Computed values

## bare Mo(110), tetrakis(dimethylamido)hafnium adsorbed on a full inhibitor layer of (dimethylamino)trimethylsilane (bound by SiMe3(NMe2) → SiC5H14N* + ½ H2; 2.0 per nm²), less one molecule per cell,, 1.54 nm² cell
optB88-vdW//r2SCAN+rVV10 results
remark: not checked against measurements
molecular E$_{ads}$, negative for exothermic adsorption: -2.18 eV

## InGaZnO$_{4}$ in the amorphous phase, O atom (bonded to 1 In, 1 Ga and 1 Zn; 3.14 Å from the defect) at interstitial H (charge +1; as a hydroxyl; nearest metals Ga at 2.3 Å, In at 2.7 Å, In at 2.8 Å, Ga at 2.8 Å and In at 3.0 Å)
HSE06 on r2SCAN geometries results
remark: such values missed their lab check; a learned potential made the glass
¹⁷O quadrupole coupling C_Q (eQV_zz/h): 4.64 MHz

## AlH(CH$_{3}$)$_{2}$* → AlH(CH$_{3}$)* + CH$_{3}$* on Al-terminated Al$_{3}$Ta(110)
RPBE//rev-vdW-DF2 results
transition-state energy relative to the adsorbed reactant: 0.49 eV
energy of the activated complex relative to the reactant in the gas phase: -0.52 eV

## gas-phase reaction GaF3(AsH3) → GaF3 + AsH3
a collision-limit estimate on CCSD(T)//PBE0-D3(BJ) results
remark: not checked against measurements
upper limit of log10 k∞ (k∞ in s⁻¹) at 200 °C: 9.2
upper limit of log10 k∞ (k∞ in s⁻¹) at 300 °C: 10.5
upper limit of log10 k∞ (k∞ in s⁻¹) at 400 °C: 11.4

## an isolated pair of neutral Ru and Bi atoms, lowest electronic state found, the interaction energy over the bare nuclei's repulsion
scalar-relativistic r2SCAN results
remark: not checked against measurements; lacks spin-orbit coupling, which matters here
ratio of the interatomic potential to the unscreened nuclear Coulomb repulsion at 2 Å: 5.25e-05
ratio of the interatomic potential to the unscreened nuclear Coulomb repulsion at 2.2 Å: -4.7e-05
ratio of the interatomic potential to the unscreened nuclear Coulomb repulsion at 2.4 Å: -8.54e-05

## gas-phase dissociation GeH(vinyl)⁺ (rearranged) → Ge(vinyl) + H⁺
ωB97M-V//ωB97X-D3(BJ) results
remark: not checked against measurements
fragmentation energy at 0 K: 9.12 eV

## cubic ordered In$_{0.75}$Al$_{0.25}$As (#215), substitutional P on the Al site, chemically ordered alloy
G0W0@r2SCAN + r2SCAN+rVV10 relaxation energies results
remark: spin-orbit coupling matters here, and is left out; not converged with the cell's size; not checked against measurements
charge-state transition level (+2/+1) referenced to the VBM: 0.72 eV

## Ta (Im-3m), randomly placed interstitial B atoms, 3.0 per 100 lattice sites
r2SCAN on PBEsol geometries results
Fermi-level DOS per atom: 1.1 states/(eV atom)

## cubic BP (boron phosphide) (#216), Si_P at the (111) CTB, rotational twin, q = -1, referenced to the corresponding bulk site on the polar fault's low-energy side
r2SCAN (VASP) results
remark: not checked against measurements; uncertain by about 0.005 eV from the potential step across the fault
site energy at 1.0 Å from the fault center toward the cation face (hexagonal stacking): -0.051 eV
segregation energy E$_{seg}$ (negative if favorable) in locally cubic stacking, 1.6 Å from the fault center on the anion-face side: 0.016 eV
segregation energy in a cubic-stacked layer 3.6 Å from the fault centre towards the cation face: -0.007 eV
segregation energy E$_{seg}$ (negative if favorable) in locally cubic stacking, 4.3 Å from the fault center on the anion-face side: 0.047 eV
segregation energy E$_{seg}$ (negative if favorable) in locally cubic stacking, 6.9 Å from the fault center on the anion-face side: 0.046 eV

## free-standing Hf$_{0.5}$Zr$_{0.5}$O$_{2}$ slab (parent phase: polar orthorhombic Pca21, orientation: (011), cation layers: 8), P ∥ c, alternating Hf/Zr planes, 4 H$_{2}$O(ads) per face and 1 H⁺ moved (P+ face → P− face) per 37 Å²
one-shot HSE06 on r2SCAN+rVV10 orbitals and geometries results
remark: not checked against measurements; rough, as the bare film leaves this phase
ΔE$_{ads}$ per cell for H$_{2}$O on the clean film (negative for exothermic adsorption): -7.324 eV

## amorphous In-Ga-Zn oxide (In:Ga:Zn = 10:1:1), O atom (bonded to 4 In; 3.27 Å from the defect) at an O vacancy holding one H (charge +1; as H on metal; the missing O was bonded to 3 In; nearest metals In at 2.1 Å, In at 2.2 Å, In at 2.3 Å, In at 3.5 Å and In at 3.8 Å)
LAK on r2SCAN geometries results
remark: such values missed their lab check; a learned potential made the glass
¹⁷O quadrupole coupling C_Q (eQV_zz/h): 3.01 MHz

## bare W(110) slab, reaction Ru(chd)(CO)3 → Ru(chd)(CO)2* + CO* (Ru(chd)(CO)3 = tricarbonyl(1,3-cyclohexadiene)ruthenium), lateral cell area: 1.13 nm²
r2SCAN+rVV10 results
Ru–C separation at the saddle point for the bond that breaks: 2.92 angstrom
TS imaginary frequency (lower bound): 28 cm^-1
zero-point correction to the TS energy referenced to the separated reactants: -0.10 eV

## gaseous IrF4, name: iridium tetrafluoride
ωB97X-D3(BJ) results
ZPE: 0.246 eV
lowest harmonic frequency: 125 cm^-1
highest normal-mode frequency (harmonic): 735 cm^-1

## gaseous TiCl4(SMe2), name: tetrachloro(dimethyl sulfide)titanium
r2SCAN-D4//ωB97X-D3(BJ) results
remark: not checked against measurements
vertical ionization potential: 9.32 eV
adiabatic ionization potential (cation consists of loosely bound fragments): 8.49 eV
EA (vertical): 1.77 eV
EA_adiab: 2.27 eV
E(neutral) − E(anion) at the anion's equilibrium geometry: 2.52 eV

## cubic CoAl (cobalt aluminide) (#221), freestanding 0.4 nm (110) film, 2-monolayer film, J ∥ [001], 300 K
r2SCAN on rescaled PBEsol geometries results
remark: not checked against measurements; functionals differ widely on its moments
width-normalised Sharvin conductance G$_{Sh}$/W: 7.89 G₀/nm
G$_{ballistic}$/A: 1.53 ×10¹⁵ S/m²
per-area ballistic conductance ratio (G/A)/(G/A)_bulk: 3.68
fraction of bulk conductivity at the same constant scattering time: 4.85
G↑/(G↑ + G↓) in the ballistic limit (↑ = majority spin): 48 %

## Si(100)-(2×1), with one H on each dimer atom, etch step (*Si)2(*SiH)SiH + Br2(g) → (*Si)2(*SiH)SiBr + HBr(g) (Br2 replacing H), 1.18 nm² cell
HSE06-D3(BJ)//r2SCAN+rVV10 results
remark: not checked against measurements
E$_{ads}$ of the reactant prior to reaction (more negative = stronger binding): -0.43 eV